Simulation summary

Ti2TaMo3 in Cmmm, No. 65, under uniaxial strain of -1% in the [100] direction by OFR2 -> mean atomic volume 15.8 A^3/atom
Ta3S2 in I4/mmm, No. 139 by DFT-r2SCAN (remark: doubtful: it includes the strain energy of another functional's geometry) -> formation energy from the elements -0.74 eV per atom
magnesium germanium diarsenide in Pna21, No. 33 by DFT-r2SCAN (remark: doubtful) -> average high-frequency dielectric constant 9.667, orientationally averaged refractive index in the long-wavelength limit 3.109
LiBaGaSb2 in I-4m2, No. 119 by DFT-PBEsol -> GH 17.82 GPa, Hill-averaged Young's modulus 46.51 GPa, C11 73.65 GPa, C12 15.36 GPa, C13 31.06 GPa, C33 56.24 GPa
ZrTa5 in Cmmm, No. 65 by DFT-PBEsol (remark: without LO-TO splitting) -> highest Γ-point phonon frequency 176 cm^-1
CaPt3P in P4mm, No. 99 by DFT-HSE06 -> C33 270.3 GPa, C44 60.28 GPa, isotropic Poisson ratio (VRH) 0.323, isotropic aggregate VP 4.327 km/s, transverse sound velocity vt of the polycrystalline aggregate 2.215 km/s, θD from the mean sound velocity 285.0 K
Ca2TaNbO7 in Cm by DFT-PBEsol -> formation energy from the elements -3.02 eV per atom
TiRh3 in Pm-3m, +3% uniaxial strain along [111], other dimensions held by BEEF-vdW (remark: without LO-TO splitting) -> highest Γ-point phonon frequency 215 cm^-1
scheelite-type yttrium vanadate by DFT-HSE06 -> calculated band-gap energy 4.34 eV [expt.: YVO4 (I41/amd): band gap 3.5 eV (host of activated phosphor)]
Rb2MgZnF6 in Fm-3m, No. 225 by DFT-HSE06 -> calculated band-gap energy 8.10 eV
Gd3Na2InS6 in C2/m, No. 12 by DFT-HSE06 -> calculated band-gap energy 1.73 eV
BaSrCuO2Se in I4/mmm, No. 139, (001) in-plane biaxial strain of +1% by r²SCAN+SOC -> average DOS within approximately ±0.4 eV of the Fermi level 0.329 states/eV per atom, E_strain 2.455 meV atom⁻¹, average in-plane stress (σxx + σyy)/2 (tensile > 0) 1.940 GPa
ScRhCuMg in F-43m, No. 216 by OFR2 -> calculated band-gap energy 0.00 eV
K2CaZrS4 in P2/m, No. 10 by DFT (LDA) (remark: without LO-TO splitting) -> highest Γ-point phonon frequency 315 cm^-1
BaTiN2 in I-42d, No. 122 by mBEEF -> direction-averaged hole mass mh (harmonic mean) 0.680 m_e
TiVSn2O8 in Immm, No. 71 by PBEsol+U -> calculated band-gap energy 1.78 eV
Bi2TeS in R3m, No. 160 by DFT-PBEsol -> average DOS within approximately ±0.2 eV of the Fermi level 0.429 states/eV per atom, average Fermi velocity 7.198 10⁵ m/s
BaCaMo4O8 in Amm2, No. 38, under uniaxial strain of +3.6% in the [001] direction by HISS+SOC -> average DOS within approximately ±0.4 eV of the Fermi level 0.195 states/eV per atom
Cs2MoF5 in P4/mmm, No. 123, (001) in-plane biaxial strain of +1.5% by DFT-HSE06 (remark: not the ground state) -> length of lattice vector a 6.857 angstrom, c-axis length 4.156 angstrom, crystallographic density Dx 3.881 g cm⁻³, mean nearest-neighbour distance 2.337 angstrom, distance from fluorine to the closest atom in its first coordination shell 2.037 angstrom, longest F–X distance (X = first-shell neighbor) 2.078 angstrom
BaLaCuO4 in I4mm, No. 107 by r²SCAN+D4 -> average DOS within approximately ±0.2 eV of the Fermi level 0.268 states/eV per atom
TaNbAsP in Cm by r²SCANh -> mean atomic volume 16.5 A^3/atom
Hf2WRu in P4/mmm, No. 123 by SevenNet-l3i5 (machine-learned potential) (remark: without LO-TO splitting) -> highest Γ-point phonon frequency 159 cm^-1
NbCo2Ti in Fm-3m, No. 225 by HSE03 -> lowest zone-center optical phonon frequency (negative if imaginary) 209.0 cm^-1
Sc2ZrZn in P4/mmm by rev-vdW-DF2 -> mean atomic volume 20.9 A^3/atom
Pt7Ag in Fm-3m by DFT-PBEsol (remark: without LO-TO splitting) -> highest Γ-point phonon frequency 218 cm^-1
CdHg3S3Te in Pmn21, No. 31 by HISS -> calculated band-gap energy 1.09 eV
MgZr3N in Pm-3m by DFT-r2SCAN -> mean atomic volume 18.5 A^3/atom
Mn2As in P4/nmm, +3% uniaxial strain along [100] by DFT-PBEsol (remark: without LO-TO splitting) -> highest Γ-point phonon frequency 332 cm^-1
MgTiGa2 in P4/mmm, +0.8% uniaxial strain along [001] by PBEsol+DMFT -> largest long-lived d-shell local moment in the paramagnetic state 0.250 μB, maximum instantaneous local moment of a d shell 1.692 μB, quasiparticle mass renormalization 1.274
Mn3Ni in Pm-3m by DFT-PBEsol (remark: doubtful; without LO-TO splitting) -> highest Γ-point phonon frequency 267 cm^-1
In2Ga3P3As2 in R3m by PET-OMAD-S (machine-learned potential) -> C44 28.92 GPa, isotropic Poisson ratio (VRH) 0.282, empirically estimated Vickers hardness 5.073 GPa, isotropic aggregate VP 4.766 km/s, transverse sound velocity vt of the polycrystalline aggregate 2.627 km/s, θD from the mean sound velocity 305.4 K
NaIF6 in R-3, No. 148 by SevenNet-0 (machine-learned potential) (remark: doubtful: it relaxed to a cell whose proportions differ from the given one's by over 8%) -> C11 2.30 GPa, C12 32.15 GPa, C13 20.25 GPa, C33 58.15 GPa, C44 3.88 GPa